Computed values

compound & case & functional & remark & result \\
\hline
(CH$_{3}$)$_{3}$CNH$_{2}$_ad on the ruthenium (0001) facet already bearing Cp ligands at a surface density of 1.9 nm⁻² & slab area 1.59 × 10⁻¹⁴ cm² per cell & r2SCAN+rVV10//rev-vdW-DF2 & the same calculation in rev-vdW-DF2 missed its lab check on clean surfaces & ΔE$_{ads}$ (negative for stable adsorption) -1.22 eV \\
adsorbed Si$_{2}$Cl$_{6}$ on clean GaAs(110) & associative (non-dissociative) adsorption at 0.74 nm⁻² & ωB97M-V//r2SCAN+rVV10 & the same calculation in r2SCAN+rVV10 missed its lab check; at best metastable, as a reacted form is lower in r2SCAN+rVV10 & binding energy to the surface (negative if bound) -0.79 eV \\
hexafluoroacetylacetone (enol) adsorbed on hydroxylated monoclinic HfO2(-111), with 2.3 terminal OH, 2.3 bridging OH and 2.3 H2O per nm² & associative (non-dissociative) adsorption at 0.76 nm⁻² & RPBE-D3//r2SCAN+rVV10 & not checked against measurements; at best metastable, as a reacted form is lower in r2SCAN+rVV10; a bond of the surface opens & binding energy to the surface (negative if bound) -0.05 eV \\
Ta(NMe2)5 adsorbed on fluorinated rutile SnO2(110), with 4.7 terminal F and 4.7 bridging F per nm² & associative (non-dissociative) adsorption at 0.78 nm⁻² & RPBE-D3//r2SCAN+rVV10 & not checked against measurements; its spin isn't that in which it was relaxed; the gap nearly closes, so it's sensitive to the cell and method; depends on the slab's thickness & binding energy to the surface (negative if bound) -2.28 eV \\
atomic Cl adsorbed on Al-terminated θ-CuAl$_{2}$(001) precovered with 19.2 H per nm² & slab area 1.46 × 10⁻¹⁴ cm² per cell & rev-vdW-DF2 & this method missed its lab check on clean surfaces; the surface itself rearranges & ΔE$_{ads}$ (negative for stable adsorption) -3.68 eV; ΔΔE_ads vs. clean surface (positive = weaker binding) 0.22 eV \\
atomic F adsorbed on Si-terminated PtSi(011) (axes b < a < c) precovered with 5.1 F per nm² & 1.58 nm² cell & rev-vdW-DF2 & this method missed its lab check on clean surfaces; the surface itself rearranges & ΔE$_{ads}$ (negative for stable adsorption) -4.71 eV; ΔΔE_ads vs. clean surface (positive = weaker binding) 0.98 eV \\
Ta(NMe2)5 adsorbed on bare Cu2O(111) & associative (non-dissociative) adsorption at 0.81 nm⁻² & RPBE-D3//r2SCAN+rVV10 & not checked against measurements & binding energy to the surface (negative if bound) -2.61 eV \\
I adatom on Si-precovered (15.6 per nm²), Si-terminated NiSi$_{2}$(111) & slab area 1.15 × 10⁻¹⁴ cm² per cell & optB88-vdW//rev-vdW-DF2 & the same calculation in rev-vdW-DF2 missed its lab check on clean surfaces & ΔE$_{ads}$ (negative for stable adsorption) -2.44 eV; ΔΔE_ads vs. clean surface (positive = weaker binding) 0.09 eV \\
Al(hfac)I2 adsorbed on Al/Cu-terminated η2-CuAl(001) (axes b < c < a) & hfac: hexafluoroacetylacetonate & optB88-vdW//rev-vdW-DF2 & the same calculation in rev-vdW-DF2 missed its lab check & ΔE$_{ads}$ (negative for stable adsorption) -3.23 eV; E$_{form}$ (ref. Al(s), HI(g), H$_{2}$O(g), CH$_{4}$(g), HF(g), H$_{2}$(g)) 2.35 eV \\
GaEt3 adsorbed on amorphous Al2O3 with 7.2 F per nm² & coverage 0.90 per nm², intact & r2SCAN+rVV10 & not checked against measurements; one small patch, and a learned potential made the glass; the surface is metastable, as it has a lower form; a bond of the surface opens & binding energy to the surface (negative if bound) -1.10 eV \\
Ti(CH3)Cl3 adsorbed on Si-terminated C54-TiSi2(111) precovered with 10.3 Cl per nm² & 1.36 nm² cell & RPBE//rev-vdW-DF2 & the same calculation in rev-vdW-DF2 missed its lab check on clean surfaces; the surface itself rearranges; the layer rearranges into a lower form than its reference; it may split as it lands; the layer has a lower arrangement that the search missed; may include a further rebuilding of the surface & ΔE$_{ads}$ (negative for stable adsorption) 0.23 eV \\
HCOOH(ads) on I-precovered Mo(110) with an I areal density of 5.3 × 10^14 cm⁻² & slab area 1.12 × 10⁻¹⁴ cm² per cell & r2SCAN+rVV10//rev-vdW-DF2 & the same calculation in rev-vdW-DF2 missed its lab check on clean surfaces & ΔE$_{ads}$ (negative for stable adsorption) -1.09 eV; ΔΔE_ads vs. clean surface (positive = weaker binding) 0.85 eV \\
SiH$_{3}$CH$_{3}$* on Si-terminated tetragonal WSi$_{2}$(112) with Br* preadsorbed at 6.4 nm⁻² & slab area 1.24 × 10⁻¹⁴ cm² per cell & optB88-vdW//rev-vdW-DF2 & the same calculation in rev-vdW-DF2 missed its lab check on clean surfaces; the surface itself rearranges; the layer has a lower arrangement that the search missed & ΔE$_{ads}$ (negative for stable adsorption) -0.37 eV; ΔΔE_ads vs. clean surface (positive = weaker binding) 0.01 eV \\
SiMe3(NMe2) adsorbed on bare GaP(110) & coverage 0.80 per nm², intact & HSE06-D3//r2SCAN+rVV10 & the same calculation in r2SCAN+rVV10 missed its lab check & binding energy to the surface (negative if bound) -1.23 eV \\
aniline adsorbed on GaN(10-10), with one OH on each top Ga and one H on each top N & associative (non-dissociative) adsorption at 1.01 nm⁻² & RPBE-D3//r2SCAN+rVV10 & not checked against measurements & binding energy to the surface (negative if bound) -0.68 eV \\
atomic Cl adsorbed on Si-terminated MnP-type RhSi(011) (axes b < a < c) precovered with 4.4 CH2CHCH2 per nm² & slab area 1.58 × 10⁻¹⁴ cm² per cell & rev-vdW-DF2 & this method missed its lab check on clean surfaces; the layer rearranges into a higher form than its reference, and a lower one may exist & ΔE$_{ads}$ (negative for stable adsorption) -2.90 eV; ΔΔE_ads vs. clean surface (positive = weaker binding) 0.73 eV \\
NO on a fluorinated β-Ga$_{2}$O$_{3}$(010) slab with 2.9 terminal and 8.7 bridging F per square nanometre & associative (non-dissociative) adsorption at 0.73 nm⁻² & ωB97M-V//r2SCAN+rVV10 & not checked against measurements; the surface is metastable, as it has a lower form & binding energy to the surface (negative if bound) -0.60 eV \\
IrCl(CO)$_{3}$(ads) on B-precovered Ir(111) with an B areal density of 21.3 × 10^14 cm⁻² & slab area 1.03 × 10⁻¹⁴ cm² per cell & RPBE//rev-vdW-DF2 & the same calculation in rev-vdW-DF2 missed its lab check on clean surfaces; the surface itself rearranges; an adsorbed state may be short-lived; the search may have missed a lower arrangement of the layer & ΔE$_{ads}$ (negative for stable adsorption) -0.68 eV \\
Nb(CH$_{3}$)$_{3}$Cl$_{2}$ adsorbate on Si-terminated NbSi$_{2}$(10$\bar{1}$2) bearing 5.2 I atoms nm⁻² & slab area 1.53 × 10⁻¹⁴ cm² per cell & optB88-vdW//rev-vdW-DF2 & the same calculation in rev-vdW-DF2 missed its lab check on clean surfaces & ΔE$_{ads}$ (negative for stable adsorption) -0.82 eV \\
W(CO)$_{6}$-adsorbed hydroxylated bixbyite In$_{2}$O$_{3}$ (111) surface, 3.4 bridging OH groups/nm² & associative (non-dissociative) adsorption at 0.56 nm⁻² & r2SCAN+rVV10 & not checked against measurements; a bond of the surface opens & binding energy to the surface (negative if bound) -0.97 eV \\
aniline adsorbed on AlN(0001), with OH on three in four of the top Al atoms and H2O on the rest & associative (non-dissociative) adsorption at 1.00 nm⁻² & rev-vdW-DF2//r2SCAN+rVV10 & not checked against measurements; the slab has an unscreened polarization field; the surface is metastable, as it has a lower form & binding energy to the surface (negative if bound) -0.62 eV \\
HF adsorbed on Si-terminated Mo3Si(110) precovered with 14.8 F per nm² & 1.35 nm² cell & RPBE//rev-vdW-DF2 & the same calculation in rev-vdW-DF2 missed its lab check on clean surfaces; the surface itself rearranges; the layer rearranges into a lower form than its reference; may include a further rebuilding of the surface & ΔE$_{ads}$ (negative for stable adsorption) 0.00 eV; ΔΔE_ads vs. clean surface (positive = weaker binding) 0.01 eV \\
Sn(NMe2)4 adsorbed on a free monolayer of WSe2 & coverage 0.66 per nm², intact & r2SCAN+rVV10 & not checked against measurements & binding energy to the surface (negative if bound) -0.72 eV \\
SiH$_{2}$I$_{2}$ adsorbate on Si-terminated TaSi$_{2}$(10$\bar{1}$2) bearing 6.5 I atoms nm⁻² & slab area 1.53 × 10⁻¹⁴ cm² per cell & r2SCAN+rVV10//rev-vdW-DF2 & the same calculation in rev-vdW-DF2 missed its lab check on clean surfaces; the surface itself rearranges; an adsorbed state may be short-lived; it may split as it lands; the search may have missed a lower arrangement of the layer & ΔE$_{ads}$ (negative for stable adsorption) -0.56 eV \\